First-principles data

According to r2SCAN, LaCa2SbO6 (P21/c, #14) has a heat of formation of -2.86 eV/atom.

At the r2SCAN level, Tl2MgSiTeSe3 (Cm, #8) shows a heat of formation of -0.71 eV/atom.

According to HSE06, BiZn2Ti2La4As3O4 (Fmm2, #42) (remark: doubtful: it includes the strain energy of another functional's geometry) has a heat of formation of -1.96 eV/atom.

At the HSE06 level, hafnium germanate (I41/amd, #141) shows a heat of formation of -2.67 eV/atom.

According to r2SCAN, Pb2SrTe3 (P-3m1, #164) has a heat of formation of -1.00 eV/atom.

According to r2SCAN, Ti3Zr3GeSi2 (P-62m, #189) has a heat of formation of -0.83 eV/atom.

At the rev-vdW-DF2 level, PtHf2Se4Te2 (Cm, #8) shows a heat of formation of -0.83 eV/atom.

At the SevenNet-0 (machine-learned potential) level, Cu2Ir4ZrHf5 (C2/m, #12) (remark: doubtful: it relaxed to a cell whose proportions differ from the given one's by over 8%) shows a heat of formation of -0.66 eV/atom.

At the r2SCAN level, VCo2Ni (R-3m) (remark: doubtful) shows a heat of formation of -0.13 eV/atom.

At the MACE-MPA-0 (machine-learned potential) level, Au6Pd2Sr7Ba (Fmm2, #42) shows a heat of formation of -0.74 eV/atom.

At the r2SCAN+SOC level, Zn4Pt2La (P42/mnm, #136) (remark: doubtful: it includes the strain energy of another functional's geometry) shows a heat of formation of -0.72 eV/atom.

At the MS1 level, Sr3SeTeS (C2/m, #12) (remark: doubtful: it includes the strain energy of another functional's geometry) shows a heat of formation of -2.08 eV/atom.

According to HSE06, Ta2Nb3V2C7 (R3m, #160) has a heat of formation of -0.63 eV/atom.

At the PET-OMAD-S (machine-learned potential) level, Sr4Li4AsP3 (Pm, #6) shows a heat of formation of -1.02 eV/atom.

At the PET-OMAD-S (machine-learned potential) level, Ir2Hf2La (I4/mmm, #139) shows a heat of formation of -0.76 eV/atom.

According to LDA, SnIrPtO6 (Cm) (remark: doubtful) has a heat of formation of -1.15 eV/atom.